{"formula": "gaseous AsOF3", "case": "name: trifluorooxoarsenic", "xc": "ωB97M-V//ωB97X-D3(BJ)", "O 2p AO contribution to the ionized MO (vertical ionization) [%]": 86, "F 2p AO contribution to the ionized MO (vertical ionization) [%]": 6, "As 4p AO contribution to the ionized MO (vertical ionization) [%]": 5, "RMS radius of the orbital vacated by vertical ionization [angstrom]": 1.1}
{"formula": "the reaction CHCCHCC* → CHCC* + CHC* on Al/Ir-terminated IrAl(110)", "xc": "RPBE//rev-vdW-DF2", "remark": "not checked against measurements", "reaction energy E_rxn, non-interacting separate adsorbates [eV]": 1.17}
{"formula": "an isolated pair of neutral N and In atoms", "case": "lowest electronic state found, relative to the separate atoms", "xc": "scalar-relativistic MP2", "remark": "not checked against measurements", "interatomic potential at 0.45 Å [eV]": 966.6, "interatomic potential at 0.5 Å [eV]": 715.7, "interatomic potential at 0.6 Å [eV]": 396.4, "interatomic potential at 0.7 Å [eV]": 227.7, "interatomic potential at 0.8 Å [eV]": 136.0, "interatomic potential at 0.9 Å [eV]": 83.54}
{"formula": "amorphous InGaZnO4 of low density (4.75 g/cm³)", "case": "O atom (bonded to 2 In and 1 Ga; 3.45 Å from the defect) at an O vacancy (charge +2; the missing O was bonded to 3 In; nearest metals In at 2.2 Å, In at 2.3 Å, In at 2.6 Å, Ga at 3.3 Å and Zn at 3.7 Å)", "xc": "DFT (r2SCAN)", "remark": "not checked against measurements; a learned potential made the glass; includes a lasting rearrangement of the glass; without the cell's charged background, about 0.2 eV higher per unit of positive charge; with the core hole its sign may differ", "O 1s binding energy shift in the initial-state approximation, relative to the O mean in the pristine film [eV]": -0.28, "initial-state contribution to the O 1s binding energy shift, referenced to the same atom with no defect present [eV]": 0.27}
{"formula": "gas-phase ion-pair formation e⁻ + MoOCl(OtBu) → MoOCl⁻ + OtBu⁺ (rearranged) + e⁻", "xc": "ωB97M-V//ωB97X-D3(BJ)", "remark": "not checked against measurements; a ground state's spin is unsure", "minimum energy thermochemically required for the reaction at 0 K [eV]": 8.54}
{"formula": "HfO2(-111) (monoclinic, hydroxylated, terminal OH 2.3/nm², bridging OH 2.3/nm²)", "case": "band of the antisymmetric Hf-O stretch of O bonded to three Hf (mixed with the bend of OH bonded to two Hf; skeletal bend at Hf bonded to seven O; one mode per cell) at the reacting site after the step O-HfCl3* + H2O → O-HfCl2(OH)* + HCl (earlier: HfCl4 binds at O-H and loses Cl as HCl), 1.3 nm² surface cell", "xc": "rev-vdW-DF2", "remark": "not checked against measurements; the product may have lower forms", "out-of-plane IR intensity per cell [km/mol]": 77}
{"formula": "H interstitial in 1:1:4 (In:Ga:Zn) amorphous In-Ga-Zn oxide", "case": "realization no. 6 of the 156-atom cell, electron chemical potential at the CBM, atomic reference ½H2", "xc": "DFT (r2SCAN)", "remark": "a learned potential made the glass; not checked against measurements", "formation energy of the energetically most favourable site, charge +1 [eV]": -1.15, "formation energy at the most stable site in charge state -1 (hydride only at charge -1) [eV]": 0.83}
{"formula": "cleavage of hydrogen from surface-bound CHNH, with HCN and H both staying adsorbed, on C54-TiSi2(111) terminated by silicon", "xc": "rev-vdW-DF2", "transition-state N–H bond length for the bond being broken [angstrom]": 1.61, "imaginary frequency of the transition state (magnitude, rigid slab) [1/cm]": 605, "net adsorbate charge at the transition state from Bader analysis [e]": -2.08, "change in forward activation energy on including zero-point energy [eV]": -0.20}
{"formula": "Ge(100)-(2×1), with one H on each dimer atom", "case": "band of the antisymmetric deformation of CH3 bonded to Si (6 modes per cell) at the reacting site after the step Ge-H* + SiMe3(NMe2) → Ge-SiMe3* + HNMe2, 1.3 nm² cell", "xc": "r2SCAN+rVV10", "remark": "not checked against measurements; this method's intensities are noisy on Si and Ge, and weak ones by twofold or more; the product may have lower forms", "out-of-plane IR intensity per cell [km/mol]": 6.8}
{"formula": "Hf(NEt2)4 adsorbed on Mo(110), with half a layer of O in threefold hollows (2×1)", "case": "molecular adsorption, coverage 0.55 nm⁻²", "xc": "r2SCAN+rVV10", "remark": "not checked against measurements; at best metastable, as a reacted form is lower in r2SCAN+rVV10", "binding energy to the surface (negative if bound) [eV]": -2.18}
{"formula": "an O vacancy near the interface of SiO2 on Si3N4", "case": "0.2 Å into the amorphous Si3N4 from interface 1, at a site bonded to 2 Si", "xc": "HISS", "remark": "one site in one model; a metastable level in HSE06; the glass itself may hold the carrier; the defect moves or rebonds away from this site; not converged with the cell's size; the same calculation in HSE06 missed its lab check", "(+2/+1) charge transition level above the a-Si3N4 VBM [eV]": 0.82}
{"formula": "amorphous In-Ga-Zn oxide (In:Ga:Zn = 1:1:2)", "case": "In atom (neighbours O at 2.09, 2.16, 2.16, 2.31 and 2.57 Å; nearest metal Ga at 3.18 Å; 2.05 Å from the defect) with the most spin in its sphere at an O vacancy holding one H (charge 0; as H on metal; the missing O was bonded to 1 In, 1 Ga and 2 Zn; nearest metals In at 2.0 Å, In at 2.0 Å, Zn at 2.1 Å, Ga at 2.6 Å and Zn at 3.3 Å)", "xc": "LAK on r2SCAN geometries", "remark": "not checked against measurements; a learned potential made the glass; it may ionize in a larger cell; the isotropic part lacks core polarization; this form is never the stable one in HSE06", "isotropic hyperfine parameter a for In-115 [MHz]": 1980, "principal hyperfine parameter A_ii of ¹¹⁵In (smallest in magnitude) [MHz]": 1923, "A_mid(¹¹⁵In) (hyperfine principal value of intermediate magnitude) [MHz]": 1928, "principal value of A(¹¹⁵In) with the largest magnitude [MHz]": 2090}
{"formula": "clean Si(111)-2×2 with adatoms", "case": "band of the Si-H stretch of SiH bonded to four Si (one mode per cell) at the reacting site after the step BH3(g) → BH2* + H* (at an adatom and the nearest rest atom (bare Si and bare Si)), 1.5 nm² surface cell", "xc": "r2SCAN+rVV10", "remark": "the product may have lower forms", "wave number (harmonic) [1/cm]": 2120, "Morse-estimated fundamental ν_01 [1/cm]": 2036, "harmonic frequency ω of the deuterated analog (D for H) [1/cm]": 1527}
{"formula": "4H-SiC", "case": "complex formed by oxygen at an interstitial site and oxygen at an interstitial site, 4H polytype, charge +1, spin 1/2, about Cs symmetry, nucleus: C with 4 Si at 1.86 to 1.93 Å, 2.93 Å from the atom with the most spin", "xc": "r2SCAN on HSE06 geometries", "remark": "this charge is never the stable one; in a test radical the isotropic part was over 25% off the all-electron value", "¹³C Fermi contact term a [MHz]": 15.5, "dipolar ¹³C hyperfine coupling constant T (A∥ = a_iso + 2T) [MHz]": 2.61}
{"formula": "a-InGaZnO (In:Ga:Zn = 5:1:6)", "case": "O atom (bonded to 2 In and 2 Zn; 3.17 Å from the defect) at interstitial H (charge -1; as H on metal; nearest metals Zn at 1.7 Å, Zn at 1.7 Å, Ga at 2.8 Å, Zn at 3.0 Å and In at 3.1 Å)", "xc": "HSE06 on r2SCAN geometries", "remark": "such values missed their lab check; a learned potential made the glass; usually not the lowest form at this charge; the sign means little, as η is near 1", "C_Q (e²qQ/h) of ¹⁷O [MHz]": 2.42}
{"formula": "H-covered, 2×1-reconstructed Si0.5Ge0.5(001) surface", "case": "reaction H* + H* → H2(g) (recombinative desorption) at the two atoms of one dimer (Si-H and Si-H), 2.46 nm² supercell", "xc": "ωB97M-V//r2SCAN+rVV10", "remark": "r2SCAN+rVV10 missed its lab check on barriers; one random arrangement of the alloy", "forward activation energy [eV]": 2.91, "E_b,rev referenced to the adsorbed products [eV]": 0.64}